DFT results

aqueous [Co(C2H8N2)(OH)(H2O)2]⁺, trigonal bipyramidal, quartet, ligand bound by 2 amine N; ligand, in any protonation state: ethylenediamine; B3LYP-D4/C-PCM with no outer waters; shortest bond length from Co to the ligand's amine N 2.110 Å; longest bond length from Co to the ligand's amine N 2.138 Å; Co–O(hydroxide) bond distance 1.926 angstrom; minimum Co–O(H2O) bond distance 2.089 angstrom; longest Co–water bond distance 2.292 angstrom